Computed values

Task: estimate the r2SCAN+rVV10 result for an isolated slab with 4 metal-atom layers built from bulk P42/nmc HfO₂ in the (110) orientation (indexed using lattice constants 3.6 × 3.6 × 5.2 Å, uncoated, symmetry-restricted variable-cell relaxation in plane, as-cut area basis) (remark: not checked against measurements; keeps its phase only while its symmetry is held).
Answer: d_1,2 (cation layers numbered from the surface, mean of both surfaces) 2.613 Å and d_2,3 (cation layers numbered from the surface, mean of both surfaces) 2.566 Å

Q: What does r2SCAN+rVV10 give for a Pca2_1 Hf₀.₅Zr₀.₅O₂ (010) slab in vacuum (6 cation layers) (polar c axis, alternating Hf and Zr planes, 2 O adsorbed as peroxide on each surface per 27 Å² cell) (remark: not checked against measurements)?
A: The d_1,2 (cation layers numbered from the surface, mean of both surfaces) is 2.351 Å, the d_2,3 (cation layers numbered from the surface, mean of both surfaces) is 2.693 Å and the d_3,4 (cation layers numbered from the surface, mean of both surfaces) is 2.341 Å.

Q: What does r2SCAN+rVV10 give for a free-standing (101) film of 5 cation layers cut from tetragonal (P42/nmc) ZrO2 (indexed on a 3.6 × 3.6 × 5.2 Å cell, with 3 HCl taken up on each face per 45 Å² cell) (remark: not checked against measurements)?
A: The d_1,2 (cation layers numbered from the surface, mean of both surfaces) is 3.056 Å and the d_2,3 (cation layers numbered from the surface, mean of both surfaces) is 3.002 Å.

Q: What does r2SCAN+rVV10 give for a free-standing rock-salt (Fm-3m) ZnO(100) slab with 8 cation layers (clean slab) (remark: not checked against measurements)?
A: The d_1,2 (cation layers numbered from the surface, mean of both surfaces) is 2.090 Å, the d_2,3 (cation layers numbered from the surface, mean of both surfaces) is 2.143 Å, the d_3,4 (cation layers numbered from the surface, mean of both surfaces) is 2.127 Å and the d_4,5 (cation layers numbered from the surface, mean of both surfaces) is 2.130 Å.

Task: estimate the r2SCAN+rVV10 result for a free-standing rock-salt (Fm-3m) AlN(100) slab with 8 cation layers (clean slab) (remark: not checked against measurements).
Answer: d_1,2 (cation layers numbered from the surface, mean of both surfaces) 1.980 Å, d_2,3 (cation layers numbered from the surface, mean of both surfaces) 2.022 Å, d_3,4 (cation layers numbered from the surface, mean of both surfaces) 2.013 Å and d_4,5 (cation layers numbered from the surface, mean of both surfaces) 2.014 Å

Task: estimate the r2SCAN+rVV10 result for a freestanding (110)-oriented rutile GeO₂ (P42/mnm) film 2 cation layers thick (clean slab) (remark: not checked against measurements).
Answer: d_1,2 (cation layers numbered from the surface, mean of both surfaces) 3.180 Å

Task: estimate the r2SCAN+rVV10 result for a free-standing (010) film of 10 cation layers cut from β (C2/m) Ga2O3 (indexed on a 12.2 × 3.0 × 5.8 Å cell, with 4 H2O taken up on each face per 69 Å² cell) (remark: not checked against measurements).
Answer: d_1,2 (cation layers numbered from the surface, mean of both surfaces) 1.498 Å, d_2,3 (cation layers numbered from the surface, mean of both surfaces) 1.526 Å, d_3,4 (cation layers numbered from the surface, mean of both surfaces) 1.527 Å, d_4,5 (cation layers numbered from the surface, mean of both surfaces) 1.514 Å and d_5,6 (cation layers numbered from the surface, mean of both surfaces) 1.526 Å

Task: estimate the r2SCAN+rVV10 result for an unsupported (0001) nanosheet of 6 cation layers taken from the wurtzite polymorph of GaN (P6_3mc) (2×2 cell (35 Å²), adsorbed ion pairs at 3 per cell, Cl⁻ on the positive face, H⁺ on the negative face) (remark: not checked against measurements).
Answer: cation layer 1–2 spacing (numbering from the +P face) 2.613 Å, cation layer 2–3 spacing (numbering from the +P face) 2.594 Å, cation layer 3–4 spacing (numbering from the +P face) 2.593 Å, cation layer 4–5 spacing (numbering from the +P face) 2.592 Å and cation layer 5–6 spacing (numbering from the +P face) 2.598 Å

Q: What does r2SCAN+rVV10 give for an unsupported monoclinic θ-Al₂O₃(001) film (C2/m, 6 cation layers) (planes indexed in a 11.8 × 2.9 × 5.6 Å lattice, (2×1) surface mesh, loading of 2 HCl/34 Å² on each face) (remark: not checked against measurements)?
A: The d_1,2 (cation layers numbered from the surface, mean of both surfaces) is 2.603 Å, the d_2,3 (cation layers numbered from the surface, mean of both surfaces) is 2.839 Å and the d_3,4 (cation layers numbered from the surface, mean of both surfaces) is 2.607 Å.

Q: What does r2SCAN+rVV10 give for a free-standing (100) film of 5 cation layers cut from rock salt (Fm-3m) MgO (bare) (remark: not checked against measurements)?
A: The d_1,2 (cation layers numbered from the surface, mean of both surfaces) is 2.072 Å and the d_2,3 (cation layers numbered from the surface, mean of both surfaces) is 2.099 Å.

Task: estimate the r2SCAN+rVV10 result for a self-standing CeO₂(110) film of 8 cationic layers derived from the bulk Fm-3m fluorite structure (-2% in-plane biaxial strain, unpassivated) (remark: not checked against measurements).
Answer: d_1,2 (cation layers numbered from the surface, mean of both surfaces) 1.730 Å, d_2,3 (cation layers numbered from the surface, mean of both surfaces) 2.066 Å, d_3,4 (cation layers numbered from the surface, mean of both surfaces) 1.914 Å and d_4,5 (cation layers numbered from the surface, mean of both surfaces) 1.992 Å